We ran r²SCAN on KNO3 (R3m) and found that its powder d is 1.13 pm/V, its largest d with pump and harmonic polarised alike is 1.63 pm/V and its Miller ratio is 0.703 pm/V. We ran r²SCAN on Hf1 O7 Si2 Sn1 (C2) and found that its powder d is 2.10 pm/V, its largest d with pump and harmonic polarised alike is 3.91 pm/V and its Miller ratio is 0.093 pm/V. When B2 In3 O12 Ta3 (P-62m) is calculated with r²SCAN, the powder d is 0.71 pm/V, the largest d with pump and harmonic polarised alike is 1.03 pm/V and the Miller ratio is 0.009 pm/V. We ran r²SCAN on Ba3 O14 P2 Te1 Zn3 (P321) and found that its powder d is 0.93 pm/V, its largest d with pump and harmonic polarised alike is 1.35 pm/V and its Miller ratio is 0.095 pm/V. When F6 Ga1 In1 Mg1 (P312) is calculated with r²SCAN, the powder d is 0.04 pm/V, the largest d with pump and harmonic polarised alike is 0.05 pm/V and the Miller ratio is 0.012 pm/V. We ran r²SCAN on ordered Ba2SiTe2.5Se1.5 (P1) and found that its powder d is 5.50 pm/V, its largest d with pump and harmonic polarised alike is 9.70 pm/V and its Miller ratio is 0.045 pm/V. When hexagonal BaI2 is calculated with r²SCAN, the powder d is 0.82 pm/V, the largest d with pump and harmonic polarised alike is 1.18 pm/V and the Miller ratio is 0.026 pm/V. When O17 Pb15 Ti1 (Pmm2) is calculated with r²SCAN, the powder d is 2.53 pm/V, the largest d with pump and harmonic polarised alike is 3.36 pm/V and the Miller ratio is 0.019 pm/V.